Crystal & Case & Functional & Remark & Result \\
\hline
β-Si$_{3}$N$_{4}$ & N-on-Si antisite defect, net spin 1 μB at charge -2 and 0 μB at charge -3 & HISS & from an extrapolated curve; such barriers missed their lab check, and real ones can be far lower & classical barrier to hole trapping by the defect in charge state -3, from configuration-coordinate curves 1.74 eV \\
aqueous conversion of [Pb(C5H7O2)(H2O)3]⁺ (roughly square pyramidal, singlet, ligand bound by 2 carbonyl O) to [Pb(C5H7O2)]⁺ (bent, singlet, ligand bound by 2 carbonyl O) & balanced by liquid water; ligand, in any protonation state: acetylacetonate & ωB97M-V/SMD//B3LYP-D4 with no outer waters & not checked against measurements & standard Gibbs energy change at 25 °C 6.5 kJ/mol \\
amorphous InGaZnO$_{4}$ (a-InGaZnO$_{4}$) & O atom (bonded to 3 In and 1 Zn; 2.23 Å from the defect) at an O vacancy (charge +2; the missing O was bonded to 2 In and 2 Zn; nearest metals Zn at 2.2 Å, In at 2.3 Å, In at 2.4 Å, Zn at 2.5 Å and Zn at 3.4 Å) & HSE06 on r2SCAN geometries & such values missed their lab check; a learned potential made the glass & C_Q (e²qQ/h) of ¹⁷O 3.79 MHz \\
Hf on S's site in free-standing monolayer 2H-WS2 & - & HSE06 hybrid DFT & such values missed their lab check & (+/0) level relative to the valence band maximum 0.34 eV; (+/0) level's depth below the conduction band minimum 2.03 eV; vacuum-aligned ε(+1/0) -5.78 eV \\
bare cobalt (0001) facet & etch step CH3F(g) → CH3 (on 3 Co) + F (on 3 Co) (CH3F breaking its C-F bond), 0.84 nm² cell & RPBE//r2SCAN+rVV10 & not checked against measurements & intrinsic barrier from the adsorbed state 1.12 eV; apparent activation barrier relative to the separated reactants 1.33 eV; energy barrier for the back reaction 1.89 eV; overall activation energy, taken as the largest climb from any state to a later one 1.33 eV \\
HCOOH adsorbate on a hydroxylated α-Al$_{2}$O$_{3}$(0001) surface with a bridging OH coverage of 15.3 per nm² & coverage 0.73 per nm², intact & r2SCAN+rVV10 & - & E$_{def}$(surface) 0.16 eV; adsorbate deformation energy 0.24 eV; interaction energy between the deformed adsorbate and the deformed surface -1.43 eV; nonlocal correlation contribution to the adsorption energy (dispersion) -0.17 eV; zero-point energy change upon adsorption (ΔZPE) 0.01 eV; highest harmonic wavenumber of the adsorbate 2996 cm^-1 \\
gas-phase dissociative electron attachment e⁻ + GeMe3(NH2) → GeMe3⁻ + NH2 & - & ωB97M-V//ωB97X-D3(BJ) & not checked against measurements & 0 K thermochemical limit for the reaction 2.57 eV \\
Ruddlesden-Popper Sr2TiO4 with 4 Ca for Sr in 4 formula units & lowest arrangement found, stress-free, space group P-421m & r2SCAN+rVV10 & not checked against measurements & effective co-ordination number of strontium 8.4; maximum displacement of strontium atoms from their ideal sites 0.01 angstrom; average distance from Ti to its bonded neighbors 1.946 angstrom; min. Ti bond length 1.930 angstrom; effective co-ordination number of titanium 6; maximum displacement of titanium atoms from their ideal sites 0.14 angstrom \\